First-principles data

The (100) surface of InGaAl3As5 (Imm2) (4.1 Å film) was studied in PET-OMAD-S (machine-learned potential), where its surface energy equals 0.60 J m⁻².

the wurtzite BP (11-20) surface (6.3 Å film) was studied in r2SCAN meta-GGA, where its surface energy equals 1.72 J m⁻².

the AlCdInO4 (11-20) surface (R3m, no. 160) (6.7 Å film) was studied in DFT (PBEsol), where its E_vac − E_VBM equals 6.01 eV.

The (010) surface of SnGeO4 (Cmmm) (13.1 Å film) was studied in WC (remark: doubtful: it includes the strain energy of another functional's geometry), where its surface energy equals 1.14 J m⁻².

Within r2SCAN meta-GGA, substitutional Sb on the Si site (Sb_Si) (site 1 of 4) in PdPt2Si4Ti (Pm, no. 6) (12.5% Sb) is found to have a DOS near E_F (about ±0.4 eV) of 0.494 states/eV per atom.

Mg3S4Zn (P-43m, no. 215) was studied in r2SCAN meta-GGA, where its ΔE_f equals -1.48 eV atom⁻¹.

Within DFT (PBEsol), substitutional N on the C site (N_C) (site 2 of 3) in C5Ti8 (R-3m, no. 166) (1 in 20) is found to have a substitution energy E_sub of -2.32 eV.

Within DFT (PBEsol), a neutral Mg-on-Te antisite (Mg_Te) in HgMgSeTe (R3m, no. 160) (28-atom cell) is found to have a theoretical largest E_g near the Fermi energy of 0.787 eV and a theoretical gap between the highest occupied and lowest unoccupied levels of 0.000 eV.

the TaW (110) surface (Pm-3m, no. 221) (11.5 Å film) was studied in DFT (PBE), where its mean nearest-neighbour (NN) spacing equals 2.768 angstrom, its film thickness (nucleus to nucleus) equals 9.091 angstrom and its minimum distance between any two atoms equals 2.753 angstrom.

Within DFT-LDA, ZrMoN2 (P-6m2) is found to have a DOS near E_F (about ±0.2 eV) of 0.269 states/eV per atom.

The (10-10) surface of Mg5Au (R32) (6.2 Å film) was studied in DFT (PBE) (remark: doubtful), where its DOS near E_F (about ±0.2 eV) equals 0.396 states/eV per atom.

Within DFT (PBE), the AlN2Sc (110) surface (P4/mmm, no. 123) (4.3 Å film) is found to have a surface energy of 1.03 J m⁻².

A neutral Cd vacancy defect (Vac_Cd) in Be3CdSSe3 (R3m, no. 160) (32-atom cell) was studied in SCAN, where its highest spin moment of any atom equals 0.313 μ_B.

Within DFT (PBE), a substitutional Cu impurity (Cu_Fe) in alpha-Fe (1 in 32) is found to have a lattice parameter a of 2.842 angstrom, an average bond length at the dopant site (8 nearest neighbors) of 2.479 angstrom and a relative change in mean atomic volume of 0.882 %.

Within mBJ, KNbO3 (P4mm, no. 99) is found to have a theoretical largest E_g near the Fermi energy of 2.379 eV and a theoretical gap between the highest occupied and lowest unoccupied levels of 2.379 eV.

A sheet of Zn2PBr (R3m) (1 layer) was studied in PET-OMAD-S+D3(BJ) (machine-learned potential), where its ΔE_f equals -0.27 eV atom⁻¹.